Computed values

At the DFT (PBEsol) level, rutile TiO2 with 1 Ti replaced by Sc and 1 interstitial hydrogen in a supercell of 16 formula units (lowest arrangement found, stress-free, space group P1, the ideal rutile cell's axes a ≤ b, single domain at 0 K and fixed strain) (remark: the same calculation in r2SCAN+rVV10 missed its lab check; the rutile cell can't hold a distortion that may lower it; functionals disagree on how polar it is; the cell is polar, so this may be a frozen ferroelectric's response; undoped rutile TiO2 comes out much too soft) shows a min. principal dielectric constant (static) of 144, a second-largest principal static dielectric constant of 186 and an ε_static (largest eigenvalue) of 300. At the DFT (PBEsol) level, Ba-alloyed SrTiO3 perovskite with 3 Ba on the Sr sublattice per 4 formula units (lowest arrangement found, (001) film at 0% biaxial strain, space group Pm, pseudocubic axes a ≤ b, single domain at 0 K and fixed strain) (remark: the same calculation in r2SCAN+rVV10 missed its lab check; functionals disagree over twofold along one direction; for one orientation of the dopants; the cell is polar, so this may be a frozen ferroelectric's response; omits the quantum motion that keeps real SrTiO3 non-polar) shows a min. principal dielectric constant (static) of 46.1, a second-largest principal static dielectric constant of 93.7 and an ε_static (largest eigenvalue) of 97.1. At the DFT (LDA) level, a (001) TiO2/ZrO2 SL (anatase) (3 and 1 cation planes in turn, stress-free, space group P21, the ideal anatase cell's axes a ≤ b, single domain at 0 K and fixed strain) (remark: the same calculation in r2SCAN+rVV10 missed its lab check; the cell is polar, so this may be a frozen ferroelectric's response) shows a min. principal dielectric constant (static) of 20.8, a second-largest principal static dielectric constant of 110 and an ε_static (largest eigenvalue) of 120. At the DFT (LDA) level, a superlattice built from repeated rutile TiO2/SnO2 (100) bilayers (3 and 1 cation planes in turn, stress-free, space group P2/m, the ideal rutile cell's axes, single domain at 0 K and fixed strain) (remark: the same calculation in r2SCAN+rVV10 missed its lab check; functionals disagree on whether it's polar; undoped rutile TiO2 comes out much too soft) shows a min. principal dielectric constant (static) of 40.0, a second-largest principal static dielectric constant of 64.8 and an ε_static (largest eigenvalue) of 1980. According to DFT (PBEsol), (La, Ga) co-substituted perovskite SrTiO3 (1 La on Sr sites and 1 Ga on Ti sites per 8 formula units) (one quasi-random cell, stress-free, space group P1, pseudocubic axes a ≤ b ≤ c, single domain at 0 K and fixed strain) (remark: the same calculation in r2SCAN+rVV10 missed its lab check; a very soft mode makes the permittivity uncertain along one axis; functionals disagree on how polar it is; the cell is polar, so this may be a frozen ferroelectric's response; omits the quantum motion that keeps real SrTiO3 non-polar) has a min. principal dielectric constant (static) of 198, a second-largest principal static dielectric constant of 405 and an ε_static (largest eigenvalue) of 560. At the DFT (PBEsol) level, anatase-phase TiO2 with 2 Bi substituted for Ti and 1 O atom removed in a cell of 8 formula units (lowest arrangement found, stress-free, space group P-1, the ideal anatase cell's axes a ≤ b, single domain at 0 K and fixed strain) (remark: the same calculation in r2SCAN+rVV10 missed its lab check; the anatase cell is probably only metastable) shows a min. principal dielectric constant (static) of 20.1, a second-largest principal static dielectric constant of 24.6 and an ε_static (largest eigenvalue) of 40.9. At the DFT (LDA) level, the perovskite polymorph of BaSnO3 ((111) film at -2% biaxial strain, space group C2/c, pseudocubic axes a ≤ b ≤ c, single domain at 0 K and fixed strain) (remark: not checked against measurements; its symmetry isn't settled) shows a min. principal dielectric constant (static) of 17.4, a second-largest principal static dielectric constant of 17.9 and an ε_static (largest eigenvalue) of 19.6. At the DFT (LDA) level, rutile TiO2 codoped with 1 Al_Ti and 1 F_O per 8 f.u. (lowest arrangement found, (001) film at +2% biaxial strain, space group Cm, the ideal rutile cell's axes a ≤ b, single domain at 0 K and fixed strain) (remark: the same calculation in r2SCAN+rVV10 missed its lab check; the cell is polar, so this may be a frozen ferroelectric's response; undoped rutile TiO2 comes out much too soft) shows a min. principal dielectric constant (static) of 75.3, a second-largest principal static dielectric constant of 94.9 and an ε_static (largest eigenvalue) of 156. At the r2SCAN+rVV10 with PBEsol's Born charges and ε∞ level, rutile TiO2 with 1 Pb for Ti and 1 O vacancy in 12 formula units (lowest arrangement found, stress-free, space group Pm, the ideal rutile cell's axes a ≤ b, single domain at 0 K and fixed strain) (remark: this method missed its lab check; the rutile cell is partly reconstructed; the rutile cell can't hold a distortion that may lower it; the cell is polar, so this may be a frozen ferroelectric's response; undoped rutile TiO2 comes out much too soft) shows a min. principal dielectric constant (static) of 73.9, a second-largest principal static dielectric constant of 78.8 and an ε_static (largest eigenvalue) of 171. At the DFT (PBEsol) level, a rutile TiO2 supercell (8 formula units) containing 1 oxygen vacancy and 2 Al substituting for Ti (lowest arrangement found, (110) film at +1% biaxial strain, space group Cm, the ideal rutile cell's axes a ≤ b, single domain at 0 K and fixed strain) (remark: the same calculation in r2SCAN+rVV10 missed its lab check; undoped rutile TiO2 comes out much too soft) shows a min. principal dielectric constant (static) of 31.0, a second-largest principal static dielectric constant of 37.7 and an ε_static (largest eigenvalue) of 121. At the DFT (PBEsol) level, rutile TiO2 with 2 Al for Ti and 1 O vacancy in 12 formula units (one quasi-random cell, stress-free, space group P1, the ideal rutile cell's axes a ≤ b, single domain at 0 K and fixed strain) (remark: the same calculation in r2SCAN+rVV10 missed its lab check; the cell is polar, so this may be a frozen ferroelectric's response; undoped rutile TiO2 comes out much too soft) shows a min. principal dielectric constant (static) of 73.8, a second-largest principal static dielectric constant of 206 and an ε_static (largest eigenvalue) of 268. According to DFT (PBEsol), the Ruddlesden-Popper phase Sr3Ti2O7 with 1 Hf substituted for Ti in a cell of 2 formula units (stress-free, space group C2, the ideal Ruddlesden-Popper cell's axes a ≤ b, single domain at 0 K and fixed strain) (remark: the same calculation in r2SCAN+rVV10 missed its lab check; a very soft mode makes the permittivity uncertain along one axis; the cell is polar, so this may be a frozen ferroelectric's response; its symmetry isn't settled) has a min. principal dielectric constant (static) of 27.7, a second-largest principal static dielectric constant of 286 and an ε_static (largest eigenvalue) of 372. At the r2SCAN+rVV10 with PBEsol's Born charges and ε∞ level, Si-doped rutile TiO2 (3 Si replacing Ti in 8 formula units) (one quasi-random cell, stress-free, space group P-1, the ideal rutile cell's axes a ≤ b, single domain at 0 K and fixed strain) (remark: this method missed its lab check; functionals give different space groups; undoped rutile TiO2 comes out much too soft) shows a min. principal dielectric constant (static) of 33.0, a second-largest principal static dielectric constant of 37.7 and an ε_static (largest eigenvalue) of 63.8. At the DFT (LDA) level, Ba-alloyed SrZrO3 perovskite with 2 Ba on the Sr sublattice per 8 formula units (one quasi-random cell, stress-free, space group P21/m, pseudocubic axes a ≤ b ≤ c, single domain at 0 K and fixed strain) (remark: the same calculation in r2SCAN+rVV10 missed its lab check) shows a min. principal dielectric constant (static) of 31.8, a second-largest principal static dielectric constant of 38.3 and an ε_static (largest eigenvalue) of 39.8. According to DFT (PBEsol), rutile TiO2 with 1 Ti replaced by Gd and 1 interstitial hydrogen in a supercell of 8 formula units (lowest arrangement found, stress-free, space group P1, the ideal rutile cell's axes a ≤ b, single domain at 0 K and fixed strain) (remark: the same calculation in r2SCAN+rVV10 missed its lab check; the cell is polar, so this may be a frozen ferroelectric's response; undoped rutile TiO2 comes out much too soft) has a min. principal dielectric constant (static) of 26.1, a second-largest principal static dielectric constant of 66.8 and an ε_static (largest eigenvalue) of 89.8. At the DFT (LDA) level, anatase TiO2 with 1 Al for Ti and 1 P for Ti in 8 formula units (lowest arrangement found, stress-free, space group P1, the ideal anatase cell's axes a ≤ b, single domain at 0 K and fixed strain) (remark: the same calculation in r2SCAN+rVV10 missed its lab check) shows a min. principal dielectric constant (static) of 17.6, a second-largest principal static dielectric constant of 29.8 and an ε_static (largest eigenvalue) of 36.7. According to DFT (LDA), a (001) superlattice of rutile TiO2 and HfO2 (3 and 3 cation planes in turn, stress-free, space group Amm2, the ideal rutile cell's axes a ≤ b, single domain at 0 K and fixed strain) (remark: the same calculation in r2SCAN+rVV10 missed its lab check; functionals give different space groups; the cell is polar, so this may be a frozen ferroelectric's response; undoped rutile TiO2 comes out much too soft) has a min. principal dielectric constant (static) of 63.1, a second-largest principal static dielectric constant of 71.0 and an ε_static (largest eigenvalue) of 540. At the DFT (LDA) level, Si-doped rutile TiO2 (1 Si replacing Ti in 8 formula units) ((001) film at 0% biaxial strain, space group C2/m, the ideal rutile cell's axes a ≤ b, single domain at 0 K and fixed strain) (remark: the same calculation in r2SCAN+rVV10 missed its lab check; undoped rutile TiO2 comes out much too soft) shows a min. principal dielectric constant (static) of 77.3, a second-largest principal static dielectric constant of 83.6 and an ε_static (largest eigenvalue) of 123. According to DFT (PBEsol), rutile TiO2 with 1 Ti replaced by Mg and 2 interstitial hydrogen in a supercell of 8 formula units (lowest arrangement found, stress-free, space group Cm, the ideal rutile cell's axes a ≤ b, single domain at 0 K and fixed strain) (remark: the same calculation in r2SCAN+rVV10 missed its lab check; undoped rutile TiO2 comes out much too soft) has a min. principal dielectric constant (static) of 38.4, a second-largest principal static dielectric constant of 45.3 and an ε_static (largest eigenvalue) of 102. At the r2SCAN+rVV10 with PBEsol's Born charges and ε∞ level, Zr-doped rutile TiO2 (5 Zr replacing Ti in 8 formula units) (one quasi-random cell, stress-free, space group Imm2, the ideal rutile cell's axes a ≤ b, single domain at 0 K and fixed strain) (remark: this method missed its lab check; the cell is polar, so this may be a frozen ferroelectric's response; undoped rutile TiO2 comes out much too soft) shows a min. principal dielectric constant (static) of 33.6, a second-largest principal static dielectric constant of 54.9 and an ε_static (largest eigenvalue) of 55.4. At the DFT (PBEsol) level, the perovskite polymorph of LaScO3 ((110) film at +2% biaxial strain, space group Pnma, pseudocubic axes a ≤ b, single domain at 0 K and fixed strain) (remark: not checked against measurements) shows a min. principal dielectric constant (static) of 30.0, a second-largest principal static dielectric constant of 32.8 and an ε_static (largest eigenvalue) of 37.5. At the DFT (LDA) level, rutile TiO2 with 1 Ti replaced by Ga and 1 interstitial hydrogen in a supercell of 8 formula units (lowest arrangement found, stress-free, space group P1, the ideal rutile cell's axes a ≤ b, single domain at 0 K and fixed strain) (remark: the same calculation in r2SCAN+rVV10 missed its lab check; undoped rutile TiO2 comes out much too soft) shows a min. principal dielectric constant (static) of 78.6, a second-largest principal static dielectric constant of 130 and an ε_static (largest eigenvalue) of 134. At the DFT (PBEsol) level, rutile TiO2 codoped with 1 Sc_Ti and 1 Cl_O per 8 f.u. (lowest arrangement found, stress-free, space group Cm, the ideal rutile cell's axes a ≤ b, single domain at 0 K and fixed strain) (remark: the same calculation in r2SCAN+rVV10 missed its lab check; the cell is polar, so this may be a frozen ferroelectric's response; undoped rutile TiO2 comes out much too soft) shows a min. principal dielectric constant (static) of 28.5, a second-largest principal static dielectric constant of 59.7 and an ε_static (largest eigenvalue) of 126. According to DFT (PBEsol), (Sc, W) co-doped anatase TiO2 (2 Sc_Ti + 1 W_Ti in 16 f.u.) (lowest arrangement found, stress-free, space group C2, the ideal anatase cell's axes a ≤ b, single domain at 0 K and fixed strain) (remark: the same calculation in r2SCAN+rVV10 missed its lab check; a very soft mode makes the permittivity uncertain along one axis; functionals give different space groups) has a min. principal dielectric constant (static) of 24.8, a second-largest principal static dielectric constant of 124 and an ε_static (largest eigenvalue) of 138. At the r2SCAN+rVV10 with PBEsol's Born charges and ε∞ level, TiO2 in its rutile form ((101) film clamped to the lattice of RuO2, space group P21/c, the ideal rutile cell's axes, single domain at 0 K and fixed strain) (remark: this method missed its lab check; functionals disagree over twofold along one direction; undoped rutile TiO2 comes out much too soft) shows a min. principal dielectric constant (static) of 154, a second-largest principal static dielectric constant of 202 and an ε_static (largest eigenvalue) of 318. According to DFT (LDA), a rutile TiO2 supercell (8 formula units) containing 1 oxygen vacancy and 2 Sc substituting for Ti (lowest arrangement found, (110) film at 0% biaxial strain, space group Imm2, the ideal rutile cell's axes a ≤ b, single domain at 0 K and fixed strain) (remark: the same calculation in r2SCAN+rVV10 missed its lab check; for one orientation of the dopants; undoped rutile TiO2 comes out much too soft) has a min. principal dielectric constant (static) of 20.9, a second-largest principal static dielectric constant of 39.0 and an ε_static (largest eigenvalue) of 53.0. At the DFT (LDA) level, the perovskite polymorph of CaTiO3 ((111) film at 0% biaxial strain, space group Pnma, pseudocubic axes a ≤ b ≤ c, single domain at 0 K and fixed strain) (remark: the same calculation in r2SCAN+rVV10 missed its lab check; functionals disagree over twofold along one direction; functionals disagree on whether it's polar; r2SCAN+rVV10 overestimates undoped CaTiO3's permittivity) shows a min. principal dielectric constant (static) of 145, a second-largest principal static dielectric constant of 236 and an ε_static (largest eigenvalue) of 350. According to DFT (LDA), (La, Ta) co-doped anatase TiO2 (1 La_Ti + 1 Ta_Ti in 8 f.u.) (lowest arrangement found, stress-free, space group P1, the ideal anatase cell's axes a ≤ b, single domain at 0 K and fixed strain) (remark: the same calculation in r2SCAN+rVV10 missed its lab check; the cell is polar, so this may be a frozen ferroelectric's response) has a min. principal dielectric constant (static) of 24.7, a second-largest principal static dielectric constant of 40.8 and an ε_static (largest eigenvalue) of 76.1. At the DFT (LDA) level, anatase-phase TiO2 with 2 Lu substituted for Ti and 1 O atom removed in a cell of 12 formula units (lowest arrangement found, stress-free, space group P1, the ideal anatase cell's axes a ≤ b, single domain at 0 K and fixed strain) (remark: the same calculation in r2SCAN+rVV10 missed its lab check) shows a min. principal dielectric constant (static) of 20.6, a second-largest principal static dielectric constant of 36.5 and an ε_static (largest eigenvalue) of 43.0. According to DFT (LDA), rutile TiO2 with 1 Ti replaced by Y and 1 interstitial hydrogen in a supercell of 16 formula units (lowest arrangement found, stress-free, space group P1, the ideal rutile cell's axes a ≤ b, single domain at 0 K and fixed strain) (remark: the same calculation in r2SCAN+rVV10 missed its lab check; the rutile cell can't hold a distortion that may lower it; the cell is polar, so this may be a frozen ferroelectric's response; undoped rutile TiO2 comes out much too soft) has a min. principal dielectric constant (static) of 135, a second-largest principal static dielectric constant of 170 and an ε_static (largest eigenvalue) of 254. At the r2SCAN+rVV10 with PBEsol's Born charges and ε∞ level, the perovskite polymorph of CaTiO3 ((110) film clamped to the lattice of SrRuO3, space group Pna21, pseudocubic axes a ≤ b, single domain at 0 K and fixed strain) (remark: this method missed its lab check; the cell is polar, so this may be a frozen ferroelectric's response; r2SCAN+rVV10 overestimates undoped CaTiO3's permittivity) shows a min. principal dielectric constant (static) of 56.4, a second-largest principal static dielectric constant of 176 and an ε_static (largest eigenvalue) of 226. At the DFT (LDA) level, perovskite SrTiO3 with 1 Zr for Ti in 8 formula units (stress-free, space group R3, pseudocubic axes a ≤ b ≤ c, single domain at 0 K and fixed strain) (remark: the same calculation in r2SCAN+rVV10 missed its lab check; the cell is polar, so this may be a frozen ferroelectric's response; omits the quantum motion that keeps real SrTiO3 non-polar) shows a min. principal dielectric constant (static) of 99.1, a second-largest principal static dielectric constant of 115 and an ε_static (largest eigenvalue) of 115.